DFT results

DFT-PBEsol predicts that a substitutional As impurity at the O site (next to 4 Cu) in silver copper oxide Ag2Cu2O3 (space group Fddd, orthorhombic) (sublattice concentration 1/12) has a substitution energy of 1.74 eV.